Simulation summary

CsVF₅ [Pmc2₁, no. 26] was studied in DFT-r2SCAN, where its magnetic moment equals 0.0 Bohr magnetons per atom.
CrRh₃Pb₃Sn₂ [Fmmm, no. 69] was studied in DFT-PBE, where its magnetic moment equals 0.4 Bohr magnetons per atom.
Within DFT-PBEsol, KLaMn₂O₆ [P4/mmm, no. 123] (spins ferromagnetic) is found to have a magnetic moment of 0.6 Bohr magnetons per atom.
Within PW91, FeIrNi₂ [Pmm2, no. 25] (at 6 GPa) is found to have a magnetic moment of 1.0 Bohr magnetons per atom.
Mn2O3 [Ia-3] (-0.75% uniaxial strain along [001]) was studied in PBE+U, where its magnetic moment equals 1.6 Bohr magnetons per atom.
Bi₂FeAlO₆ [R3̄, no. 148] was studied in DFT-PBE, where its magnetic moment equals 0.5 Bohr magnetons per atom.
Within DFT (LDA), MoFe [Cmme] (-1% uniaxial strain along [100]) is found to have a magnetic moment of 1.0 Bohr magnetons per atom.
antiperovskite Co₄N (+3.38% shear strain between [001] and [110]) was studied in DFT-PBEsol, where its magnetic moment equals 1.3 Bohr magnetons per atom.